At the LDA level, a 2D form of ordered Sn0.5Ge0.5Se (-1% uniaxial strain along a shortest lattice vector) (remark: doubtful: the k-points may have missed a band edge, or a crossing of bands) shows an ionization energy of 4.63 eV.

At the PBEsol level, CaAl2Si2 (P-3m1) (+2% biaxial strain in the (0001) plane) shows a density of states within about 0.2 eV of the Fermi level of 0.171 states/eV per atom, an energy relative to the unstrained cell of 8.191 meV/atom and a mean in-plane stress, positive in tension of 3.039 GPa.

According to PBE+rVV10L, ordered SnS0.5Se0.5 (Pmm2) has a volume of 26.1 Å³ per atom.

According to PBE, CdZn3 (Pmm2) (+0.8% uniaxial strain along [010]) has a longest distance from Zn to its first shell of neighbours of 3.313 Å and a mean transverse strain of -0.314 %.

At the PBE level, Sc2FeAlO6 (Fm-3m) shows a density of 4.562 g/cm³, a mean distance to the nearest neighbour of 1.976 Å, a lattice constant a of 7.314 Å and a mean distance from the Sc site to its 12 nearest neighbours of 2.586 Å.

According to PBEsol, MoPb2 (P6422) (-1.5% uniaxial strain along [1-100]) has a lattice constant a of 5.379 Å, a lattice constant c of 7.577 Å, a density of 13.26 g/cm³, a mean distance to the nearest neighbour of 2.956 Å, a shortest distance from Pb to its first shell of neighbours of 2.954 Å and a longest distance from Pb to its first shell of neighbours of 3.783 Å.

At the LDA level, a 2D form of WSSe (remark: doubtful) shows an electron affinity of 3.66 eV.

According to r²SCAN, CuInSn (I4mm) (at 2 GPa) has a calculated band gap of 0.00 eV.

According to PBEsol, TaCuCoAl (P4mm) has a volume of 13.0 Å³ per atom.

As measured, BaTiO3 (P4mm) at ambient pressure has a smallest direct gap of 3.05 eV (298 K, optical absorption). According to HSE06, orthorhombic perovskite barium metatitanate (at 3 GPa) has a calculated smallest direct gap of 4.118 eV.

According to PBE, PbSnNSb (P3m1) has a volume of 24.3 Å³ per atom.

According to MACE-MPA-0 (machine-learned potential), MgZnS2 (P-4m2) has an elastic constant C44 of 33.09 GPa, a Poisson's ratio (Hill average) of 0.331, a longitudinal speed of sound in a polycrystal of 5.713 km/s, a transverse speed of sound in a polycrystal of 2.874 km/s and an elastic Debye temperature of 344.2 K.